At the r2SCAN+U shifted to the HSE06 gap level, BiCo(PO4)2 (space group P-3m1) shows a calculated absorption onset energy minus bandgap of 0.09 eV, a photon energy hν at the 10 per micron onset of direct absorption of 2.52 eV, a direct absorption coefficient at 589 nm of 0.00 per μm and an ideal solar conversion efficiency of a 0.5 micron thick PV cell without phonon-assisted absorption of 14.7 %.
According to r2SCAN+rVV10 shifted to the HSE06 gap, tetragonal AgInSiSe$_4$ (space group I$\bar{4}$) has a calculated absorption onset energy minus bandgap of 0.14 eV, a photon energy hν at the 10 per micron onset of direct absorption of 3.14 eV, a direct absorption coefficient at 589 nm of 0.00 per μm and an ideal solar conversion efficiency of a 0.5 micron thick PV cell without phonon-assisted absorption of 11.3 %.
According to r2SCAN shifted to the HSE06 gap, trigonal DyTm$_2$N$_3$ (space group P$\bar{3}$m1) (remark: 4f levels left out) has a calculated absorption onset energy minus bandgap of 0.51 eV, a photon energy hν at the 10 per micron onset of direct absorption of 1.53 eV, a direct absorption coefficient at 589 nm of 20 per μm and an ideal solar conversion efficiency of a 0.5 micron thick PV cell without phonon-assisted absorption of 18.1 %.
According to r2SCAN shifted to the HSE06 gap, rhombohedral Na$_4$ScNp$_3$S$_8$ (space group R$\bar{3}$m) has a calculated absorption onset energy minus bandgap of 0.14 eV, a photon energy hν at the 10 per micron onset of direct absorption of 1.73 eV, a direct absorption coefficient at 589 nm of 25 per μm and an ideal solar conversion efficiency of a 0.5 micron thick PV cell without phonon-assisted absorption of 29.2 %.